clean (100)-oriented MgO surface, surface Mg atom (bonded to 4 O, and to 2 F of the adsorbate; level with the adsorbate-free surface's top heavy atom; one of 2 alike) beside reacted hexafluorobutadiene (split into C4F5 (on Mg and O) and F (on Mg)), surface coverage 0.71 nm⁻² / HSE06 ΔSCF on r2SCAN+rVV10 geometries (remark: its lab check passed, but had no case like this; other products may be lower) / core-level Mg 2p3/2 binding-energy shift (relative to the substrate's own line) 1.12 eV
β-Si3N4(0001) slab with 6.0 F and 6.0 NH per nm² on its surface, Br atom (bonded to Hf; one of 4 alike) of intact adsorbed HfBr4, surface coverage 0.67 nm⁻² / HSE06 ΔSCF on r2SCAN+rVV10 geometries (remark: not checked against measurements) / core-level Br 3d5/2 binding-energy shift (relative to Br bonded to Hf in gaseous HfBr4) -1.32 eV
a-Ga-Zn-O (cation ratio Ga:Zn = 5:1), O atom (bonded to 2 Ga and 1 Zn; 2.85 Å from the defect) at an O vacancy (charge 0; the missing O was bonded to 3 Ga; nearest metals Ga at 1.5 Å, Ga at 1.5 Å, Ga at 2.0 Å, Ga at 3.2 Å and Zn at 3.3 Å) / HSE06 on r2SCAN geometries (remark: such values missed their lab check; a learned potential made the glass) / quadrupole coupling C_Q of ¹⁷O 5.64 MHz
near-interfacial oxygen vacancy in the GeO2/Ge(001) system, in the amorphous GeO2, 0.4 Å away from interface 1 / TASK (remark: one site in one model; a metastable level in HSE06; the same calculation in HSE06 missed its lab check) / transition level above valence band of Ge (-1/-2) 0.58 eV
Si(111), with one CH3 on each top Si atom, F atom (bonded to C of the surface) of reacted XeF2 (split into Xe (with no bond to the surface), CH3F (with CH3 from the slab, with no bond to the surface) and F (on Si)), coverage 0.87 per nm² / r2SCAN ΔSCF on r2SCAN+rVV10 geometries (remark: its lab check passed, but had no case like this; other products may be lower) / core-level F 1s binding energy (from the vacuum level of the adsorbate-free surface, calibrated to one measured line) 691.35 eV
reaction in water in which H2O2 oxidizes the Si–H bond of Si(SiH3)3–H (a molecular model of silicon), 4 additional H2O treated explicitly, etchant at 1 mol dm⁻³, oxidation in one elementary step as an alternative to the lowest route found / LC-ωPBE-D3(BJ)/SMD//B3LYP-D4 (remark: this method missed its lab check) / Gibbs energy barrier at 25 °C (largest rise from the reactants or any minimum reached first) 164.6 kJ/mol
H3PO4-assisted hydrolysis of the Si–Si bond in the silicon cluster model SiH(SiH3)F-SiH3 in aqueous solution, associative pathway, 3 additional explicit waters, etchant concentration 1 mol/L / LC-ωPBE-D3(BJ)/SMD//B3LYP-D4 (remark: this method missed its lab check) / Gibbs energy barrier at 25 °C (largest rise from the reactants or any minimum reached first) 115.9 kJ/mol / log10 of the Eyring rate per bond in s⁻¹ (25 °C, 1 mol/L of etchant) -7.5
Mo atom inserted into amorphous MgAl2O4, total charge +4, E_F halfway between the band edges, sample mean over cells with the metal at each cell's lowest-energy site / HSE06 on r2SCAN geometries (remark: not checked against measurements; a learned potential made the glass) / solution energy (against a free Mo atom) -2.86 eV
slab model of the orthorhombic Pca21 Hf0.5Zr0.5O2 (111) surface (free-standing, 6 cation layers), polar axis c, Hf and Zr in alternate planes, with 1 × (OH⁻ added on the positive face and H⁺ added on the negative face), doped with 2 Gd for Hf and 1 O vacancy per 45 Å² cell, dopants in the middle layers / r2SCAN+rVV10 (remark: not checked against measurements; the doped film is only metastable; sensitive to the arrangement of H; its sign can depend on which middle layer the dopants took) / change on doping in the vacuum-level step (polarization's positive face minus polarization's negative face) 0.37 eV
tantalum aluminum carbide Ta2AlC (No. 194), migration of the F interstitial, direction of highest diffusivity, in the (001) plane, exposed to F2 at 1 bar, treated as a dilute solid solution with no compound precipitation / RPBE + harmonic transition-state theory on rescaled r2SCAN geometries and vibrations (remark: not checked against measurements; one saddle of the network is mostly a move of host atoms, with an assumed prefactor; beyond the dilute limit, so only a formal value) / log10 of the permeability in atoms/(m s) (100 °C) 22.5 / log10 of the permeability in atoms/(m s) (400 °C) 20.5 / log10 of the permeability in atoms/(m s) (800 °C) 19.7
diffusion of the interstitial H along the (110) twin boundary in MnP-type NiSi / RPBE (remark: not checked against measurements) / migration barrier (along [001]) 0.26 eV / migration barrier (along [1-10]) 0.26 eV / migration barrier in the easiest direction minus the bulk's 0.00 eV / migration barrier in the easiest direction minus the bulk's, plus the segregation energy -0.08 eV
amorphous In-Ga-Zn oxide (In:Ga:Zn = 1:2:1), O atom (bonded to 2 In and 2 Ga; 3.36 Å from the defect) at an O vacancy with one H 3.9 Å away (charge -1; as H on metal; the missing O was bonded to 1 In and 2 Ga; the metals nearest to the vacant site are In at 1.4 Å, Ga at 1.7 Å, Zn at 2.2 Å, Ga at 2.8 Å and Zn at 3.6 Å) / HSE06 on r2SCAN geometries (remark: such values missed their lab check; a learned potential made the glass; metals trap two of the electrons, and in HSE06 such forms are almost never as stable as charge +1) / quadrupole coupling C_Q of ¹⁷O 2.25 MHz
bare C54-TiSi2(001), surface Ti atom (bonded to 8 Si, and to Cl and Mo of the adsorbate; level with the adsorbate-free surface's top heavy atom) beside intact adsorbed MoOCl4, coverage 0.64 per nm² / r2SCAN ΔSCF on r2SCAN+rVV10 geometries (remark: its lab check passed, but had no case like this; the thin slab distorts; the surface is metastable, as it has a lower form; partly dissociated, with a bond stretched by over 18%; at best metastable, as a reacted form is lower) / core-level Ti 2p3/2 binding-energy shift (relative to the substrate's own line) 0.69 eV / initial-state part of the Ti 2p3/2 shift (relative to the substrate's own line) 0.96 eV / final-state (screening) part of the Ti 2p3/2 shift (relative to the substrate's own line) -0.27 eV
hafnium oxide HfO2 (No. 29), Zr–Sc defect pair (Zr_{Hf}–Sc_{Hf}), charge 0, spin 1/2, about C1 symmetry, nucleus: O with 3 Hf at 2.02 to 2.21 Å, 2.59 Å from the atom with the most spin / HSE06 hybrid DFT (remark: the electron may be partly the host's own) / net p spin on the atom (in its PAW sphere) 0.069 electrons
hydroxylated monoclinic ZrO2(-111), with 4.5 bridging OH per nm², O atom (in C4H13HfN2O; bonded to H and Hf, and to Zr of the surface) of the adsorbed product of the step O-Hf(NMe2)3* + H2O → O-Hf(NMe2)2(OH)* + HNMe2 (earlier: Hf(NMe2)4 binds at O-H and loses NMe2 as HNMe2), coverage 0.75 per nm² / r2SCAN+rVV10 (remark: the product may have lower forms) / bond length O-H 0.96 Å / bond length O-Hf 2.09 Å / bond length O-Zr (to the surface) 2.22 Å / height above the adsorbate-free surface's top heavy atom 0.9 Å
4H-SiC (No. 186), H–Sc defect pair (H_{i}–Sc_{Si}), lowest formation energy configuration for each q / r2SCAN meta-GGA (remark: not checked against measurements) / lowest principal value of the elastic dipole (positive if it expands the crystal) (charge -2, Fermi level at the valence band top) 16.1 eV / middle principal value of the elastic dipole (positive if it expands the crystal) (charge -2, Fermi level at the valence band top) 16.9 eV / highest principal value of the elastic dipole (positive if it expands the crystal) (charge -2, Fermi level at the valence band top) 20.1 eV
gaseous Fe(allyl), name: (allyl)iron / binary-encounter-Bethe (BEB) theory on G0W0 levels//ωB97X-D3(BJ) (remark: not checked against measurements; a ground state's spin is unsure) / electron-impact ionization rate coefficient (Maxwellian electrons, kT = 2 eV) 1.2e-15 m³/s / electron-impact ionization rate coefficient (Maxwellian electrons, kT = 3 eV) 5.7e-15 m³/s / electron-impact ionization rate coefficient (Maxwellian electrons, kT = 5 eV) 2.5e-14 m³/s / electron-impact ionization rate coefficient (Maxwellian electrons, kT = 10 eV) 1e-13 m³/s
Si0.5Ge0.5(100), with OH on each dimer's Si and H on its Ge, on alternate sides of the row, etch step (*Ge)2(*GeH)Si(OH) + HF(g) → (*Ge)2SiF(OH) + *GeH2 (HF breaking the Si-Ge dimer bond), at the Si that starts bonded to O at 1.66, Ge at 2.39, Ge at 2.39 and Ge at 2.46 Å, whose 2.46 Å bond breaks, 1.22 nm² cell / r2SCAN+rVV10 (remark: not checked against measurements; one random arrangement of the alloy) / adsorption energy before reaction (negative if bound) -0.67 eV / reaction energy (from the separated reactants to the product) -1.46 eV
4-atom Ti nanocluster on a bare rutile TiO2(110) support, most favorable stacked or standing-up configuration / r2SCAN+rVV10 (remark: depends on the slab's thickness) / shortest Ti-Ti distance within the cluster 2.61 Å / shortest distance to a surface O atom 1.90 Å / net Bader charge on the cluster 3.59 e / net Hirshfeld spin moment on the cluster 2.7 μB / adhesion energy against the free cluster frozen in this shape (positive if bound) 11.92 eV
a-In-Zn-O (cation ratio In:Zn = 5:1), O atom (bonded to 3 In; 2.52 Å from the defect) at interstitial H (charge -1; as H on metal; nearest metals In at 1.7 Å, In at 1.8 Å, In at 2.7 Å, Zn at 3.4 Å and Zn at 3.6 Å) / HSE06 on r2SCAN geometries (remark: such values missed their lab check; a learned potential made the glass; usually not the lowest form at this charge) / quadrupole coupling C_Q of ¹⁷O 4.88 MHz
clean (110)-oriented In0.5Ga0.5As surface, Si atom (in ClH2Si; bonded to 2 H and Cl, and to As of the surface) of reacted SiH2Cl2 (split into ClH2Si (on As) and Cl (on Ga)), surface coverage 0.69 nm⁻² / r2SCAN on r2SCAN+rVV10 geometries (remark: the alloy is an ordered stand-in; other products may be lower) / Bader charge of Si (ground state) 2.34 e / Bader charge of Si (with the core hole, counting its charge) 1.24 e / adsorbate's gain of Bader electrons with the core hole (which overstates the charge transfer) 0.94
amorphous InGaZnO4, reaction In-O + H2S → In-SH + H-O of one molecule with one In-O bond, at one 2.13 Å bond picked as typical, with the attacked In bonded to 6 O, and the leaving O to 1 Ga and 2 In at angles of 98° and 136° to the bond / r2SCAN+rVV10 (remark: this method missed its lab check on reaction energies; a learned potential made the glass; other bonds change too; the search is unsure in glasses with a metal; the molecule falls apart with no barrier) / free energy of reaction (each gas at 1 bar, 25 °C) 2.32 eV / free energy of reaction (each gas at 1 bar, 400 °C) 2.99 eV / free energy of reaction (each gas at 1 bar, 900 °C) 3.85 eV
reaction SiH3N(CH3)2* → N(CH3)2* + SiH3* on Si-terminated PtSi(011) (axes b < a < c) precovered with 3.8 CH2CHCH2 per nm², supercell area of 1.58 nm² / rev-vdW-DF2 (remark: this method missed its lab check on clean surfaces' barriers; any barrier to entering the layer is left out) / energy of the transition state relative to the gas-phase reactant -0.09 eV
Ru2Al3 intermetallic (No. 139), migration of the C interstitial / r2SCAN+rVV10 on rescaled r2SCAN geometries (remark: not checked against measurements) / migration barrier for diffusion in three dimensions (without zero-point energy) 1.98 eV / migration barrier for diffusion in three dimensions (with zero-point energy from r2SCAN) 1.96 eV
atomic Cl adsorbed on Ru/Si-terminated CsCl-type RuSi(110) precovered with 12.3 O per nm², supercell area of 0.97 nm² / RPBE//rev-vdW-DF2 (remark: the same calculation in rev-vdW-DF2 missed its lab check on clean surfaces; the surface itself rearranges; the layer rearranges into a higher form than its reference, and a lower one may exist; an adsorbed state may be short-lived; the layer has a lower arrangement that the search missed; the search may have missed a lower arrangement of the layer; may include a further rebuilding of the surface) / adsorption energy (negative if bound) -2.85 eV
glassy GaF3, reaction Ga(C2H5)* + F* + C2H6(g) → Ga(C2H5)2* + HF(g) at a top Ga atom (originally bonded to 5 F), 1.39 nm² supercell / RPBE//r2SCAN+rVV10 (remark: not checked against measurements; a state may be metastable; one site of one small amorphous model) / reaction energy of the ligand's uptake 1.84 eV
Au(111) (clean surface), ordered monolayer of the sulfonic acid C12H26O3S (R-SO3H → RSO3* + ½ H2, R = dodecyl), packing density 3.43 molecules/nm², 1 per supercell / rev-vdW-DF2 (remark: this kind of calculation missed its lab check; such changes were mostly too negative; without the herringbone reconstruction) / change in work function on coating 0.67 eV
rutile GeO2, vacancy–Si defect pair (V_{O}–Si_{Ge}), charge +1, spin 1/2, about C2v symmetry, nucleus: O with 1 Si at 1.76 Å and 2 Ge at 1.91 to 1.98 Å, 3.37 Å from the atom with the most spin, mean of 4 alike / HSE06 hybrid DFT (remark: this charge is never the stable one) / isotropic ¹⁷O hyperfine coupling a -6.74 MHz / axial ¹⁷O hyperfine coupling b (A∥ = a + 2b) -1.40 MHz / quadrupole coupling eQVzz/h of ¹⁷O 6.57 MHz / field-gradient asymmetry η 0.20 / net spin on the atom (in its Voronoi cell) 0.013 electrons / net s spin on the atom (in its PAW sphere) 0.001 electrons
wurtzite AlN (P63mc), Se on N's site, charge -1 / HSE06 (partly with r2SCAN force constants) + T-matrix (remark: not checked against measurements; the defect's scattering is probably a little low; a charged defect's resonance can depend on the cell's size) / lowest resonant phonon-scattering frequency (sharp or broad, from the scattering phase shifts) 4.3 THz
diamond-cubic Ge, vacancy–S defect pair (V_{Ge}–S_{Ge}), at the measured lattice, charge -1, spin 1/2, about Cs symmetry, nucleus: Ge with 4 Ge at 2.45 to 2.46 Å, 4.28 Å from the atom with the most spin, mean of 2 alike / HSE06 hybrid DFT (remark: probably depends on the cell's size; sensitive to the k-mesh) / net spin on the atom (in its Voronoi cell) 0.020 electrons / net s spin on the atom (in its PAW sphere) 0.002 electrons / net p spin on the atom (in its PAW sphere) 0.011 electrons
N on O's site near the interface of amorphous Al2O3 on amorphous In3GaZn2O8, 0.1 Å into the amorphous In3GaZn2O8 from interface 1, at a site bonded to 1 Al + 1 Ga + 1 In / r2SCAN meta-GGA (remark: one site in one model; one charge is only metastable; the glass itself may hold the carrier; includes a wider rearrangement of the stack; an unsure charge correction; its depth differs with its charge; the same calculation in HSE06 missed its lab check) / transition level above valence band of amorphous In3GaZn2O8 (+3/+2) 1.47 eV
formation of CH3C(CH3)OH* and H* from CH3CH(CH3)OH* on the Rh(111) slab with Cp preadsorbed at a surface density of 1.9 nm⁻², supercell area of 1.57 nm² / optB88-vdW//rev-vdW-DF2 (remark: the same calculation in rev-vdW-DF2 missed its lab check on clean surfaces' barriers) / activation barrier from the adsorbed reactant 0.87 eV